{"compound": "ScYAl2N4", "space_group": "P3m1", "method": "PBE", "a-axis length [Å]": 3.411, "cell length c [Å]": 10.67, "calculated density [g/cm3]": 3.765, "average distance from each atom to its closest neighbor [Å]": 1.974, "mean Sc–neighbor distance (4 nearest neighbors) [Å]": 2.075}
{"compound": "C1 O3 Pb1", "system": "slab model of the (010) surface, ~8 Å thick, outermost O replaced by S", "method": "HSE06@PBE", "VBM depth below vacuum [eV]": 6.29}
{"compound": "tetragonal C1 Zn2(001) surface", "space_group": "P4_2/mnm, No. 136", "system": "6.6 Å thick", "method": "r2SCAN", "vacuum work function [eV]": 5.05}
{"compound": "hexagonal Al4 As1 B4 N4 P3", "space_group": "P-6m2, No. 187", "method": "PBE+D3(BJ)", "elastic stiffness coefficient c44 [GPa]": 9.00, "max. Γ phonon freq. (computed cell) [cm-1]": 1028, "excess enthalpy over a mechanical mixture of P-6m2 AlBNAs and P-6m2 AlBNP [meV per atom]": -3.355, "ν_VRH": 0.252}
{"compound": "monoclinic C8 Hf2 Nb3 Ta3", "space_group": "Cm, No. 8", "system": "oxygen replacing carbon (site 1 of 8), x_O = 12.5%", "method": "PBE", "electronic density of states near the Fermi level (within about 0.4 eV) [states/eV per atom]": 0.308}
{"compound": "monoclinic Ge1 Sb4 Se8 Sn1", "space_group": "C2/m, No. 12", "method": "rVV10", "E_form [eV atom⁻¹]": -0.29}
{"compound": "monoclinic Hf2 Ir1 Si8 Ti5", "space_group": "Pm, No. 6", "system": "neutral titanium vacancy (site 4 of 5), 32 atoms per supercell", "method": "PBEsol", "electronic density of states near the Fermi level (within about 0.4 eV) [states/eV per atom]": 0.449}
{"compound": "monoclinic Ge1 Si1 Ti2(010) surface", "space_group": "C2/m, No. 12", "system": "7.3 Å thick", "method": "PBE", "vacuum work function [eV]": 4.10}
{"compound": "4H-Ag(0001) surface", "space_group": "P6_3/mmc, No. 194", "system": "16.3 Å thick", "method": "revPBE", "remark": "doubtful: it includes the strain energy of another functional's geometry", "specific surface energy [J/m^2]": 0.59, "experimental value": "Ag (phase not stated): mean surface energy 1.12 J/m² (at melting point)"}
{"compound": "hcp Cu(11-20) surface", "system": "7.7 Å thick", "method": "LDA", "vacuum work function [eV]": 4.80, "experimental value": "Cu (Fm-3m): work function 4.7 eV (approximate value, photoelectric)"}
{"compound": "monoclinic Al2 C3 Zr5", "space_group": "C2/m, No. 12", "system": "nitrogen replacing carbon (site 1 of 2), on 1 of 9 sublattice sites", "method": "PET-OMat-S (machine-learned potential)", "substitution energy [eV]": -1.86}
{"compound": "monoclinic Al3 Ga2 In1 N5 P1", "space_group": "Cm, No. 8", "method": "PBEsol", "excess enthalpy over a mechanical mixture of P1 InGa2Al3P6 and P1 InGa2Al3N6 [meV per atom]": 197.6}